First-principles data

compound & case & functional & remark & shortest Ir–Ir bond length [Å] & maximum bond distance r_max(Ir–Ir) [Å] & d(Ir–I_ads) [Å] \\
\hline
Ir(111), with a quarter layer of O in fcc hollows (2×2) & surface Ir atom (bonded to 9 Ir, and to I of the adsorbate; 1.2 Å below the adsorbate-free surface's top heavy atom; one of 3 alike) beside intact adsorbed HfI4, coverage 0.98 per nm² & r2SCAN+rVV10 & partly dissociated, with a bond stretched by over 18%; at best metastable, as a reacted form is lower; a bond of the surface opens & 2.67 & 2.77 & 2.72 \\